CCSD(T) at the basis limit run on expulsion of SiO from F₃Si–OSiF finished: energy barrier = 1.841 eV, reaction energy = 1.810 eV
CCSD(T) at the basis limit run on CH2O leaving F3Si-OCH2F finished: energy barrier = 1.365 eV, reaction energy = -0.007 eV
CCSD(T) (PySCF, basis: def2-TZVPD, threshold: 0.0001) run on expulsion of COF₂ from (H₃C)₃Si–OCF₃ finished: energy barrier = 1.611 eV
CCSD(T) at the basis limit run on the reaction of HF with H3Si-OH finished: energy barrier = 0.856 eV, reaction energy = -0.439 eV
CCSD(T) at the basis limit run on expulsion of CH₂O from H₃Si–OCH₂F finished: energy barrier = 1.416 eV
CCSD(T) (PySCF, jul-cc-pV(D+d)Z) run on expulsion of HCOF from (H₃C)₃Si–OCHF₂ finished: energy barrier = 1.342 eV